Within PET-OMAD-S (machine-learned potential), Hf (hafnium) in Im$\bar{3}$m (remark: doubtful: the cell is unstable against strain in DFT) is found to have an elastic modulus C$_{11}$ of 36.89 GPa, an elastic modulus C$_{12}$ of 112.8 GPa and an elastic modulus C$_{44}$ of 39.61 GPa.
bcc aluminum was studied in rev-vdW-DF2 (remark: doubtful: the cell is unstable against strain in DFT), where its elastic modulus C$_{11}$ equals 42.10 GPa, its elastic modulus C$_{12}$ equals 76.34 GPa and its elastic modulus C$_{44}$ equals 30.18 GPa.
Within MACE-MPA-0 (machine-learned potential), LaAl$_{2}$BO$_{6}$ in R32 is found to have an elastic modulus C$_{11}$ of 190.9 GPa, an elastic modulus C$_{12}$ of 237.8 GPa, an elastic modulus C$_{13}$ of 36.10 GPa, an elastic modulus C$_{33}$ of 264.9 GPa and an elastic modulus C$_{44}$ of -22.37 GPa.
Na$_{2}$CaSiO$_{4}$ (sodium calcium orthosilicate) in I$\bar{4}$2m was studied in SevenNet-0 (machine-learned potential), where its elastic modulus C$_{11}$ equals 138.2 GPa, its elastic modulus C$_{12}$ equals -4.81 GPa, its elastic modulus C$_{13}$ equals 42.83 GPa, its elastic modulus C$_{33}$ equals 154.6 GPa and its elastic modulus C$_{44}$ equals 6.91 GPa.
CoPt$_{3}$Al$_{6}$ in P3m1 was studied in EAM (force field), where its elastic modulus C$_{11}$ equals 114.7 GPa, its elastic modulus C$_{12}$ equals 120.0 GPa, its elastic modulus C$_{13}$ equals 87.69 GPa, its elastic modulus C$_{33}$ equals 164.5 GPa and its elastic modulus C$_{44}$ equals 21.21 GPa.
BaCdF$_{2}$Cl$_{2}$ in R$\bar{3}$m was studied in PET-MAD-S 1.6 (machine-learned potential), where its elastic modulus C$_{11}$ equals 23.45 GPa, its elastic modulus C$_{12}$ equals 62.32 GPa, its elastic modulus C$_{13}$ equals 36.73 GPa, its elastic modulus C$_{33}$ equals 41.02 GPa and its elastic modulus C$_{44}$ equals 17.62 GPa.
NaLaHf$_{2}$O$_{6}$ in P4/mmm (pressure: 12 GPa) was studied in PBE (remark: doubtful), where its elastic modulus C$_{11}$ equals 401.7 GPa and its elastic modulus C$_{33}$ equals 431.5 GPa.
Within rev-vdW-DF2, body-centered cubic ruthenium (remark: doubtful: the cell is unstable against strain in DFT) is found to have an elastic modulus C$_{11}$ of 59.63 GPa, an elastic modulus C$_{12}$ of 419.8 GPa and an elastic modulus C$_{44}$ of 183.6 GPa.